Simulation summary

| Formula | Space group | Case | Method | Shortest Ti–Te bond length, q = +2 [Å] | Shortest Ti–Mo bond length, q = 0 [Å] | Shortest Ti–Mo bond length, q = -1 [Å] | Shortest Ti–Mo bond length, q = -2 [Å] |
|---|---|---|---|---|---|---|---|
| 2H-molybdenum(IV) telluride | P63/mmc, No. 194 | interstitial Ti | DFT-HSE06 | 2.79 | 2.42 | 2.59 | 2.63 |